Calculated properties

kinetic Monte Carlo on BEEF-vdW (VASP) predicts that the O/Ru(0001) system after a total O2 exposure of 10 L at T = 300 K has an oxygen coverage of 0.68 ML.
kinetic Monte Carlo on PET-MAD (a learned potential) predicts that the O/W(110) system after a total O2 exposure of 30 L at T = 400 K has an oxygen coverage of 0.75 ML.
kinetic Monte Carlo on the mean of r²SCAN and BEEF-vdW predicts that the O/Rh(111) system after a total O2 exposure of 3.5 L at T = 300 K has an oxygen coverage of 0.32 ML.
kinetic Monte Carlo on the mean of r²SCAN and BEEF-vdW predicts that the O/Zr(0001) system after a total O2 exposure of 1 L at T = 450 K has an oxygen coverage of 0.10 ML.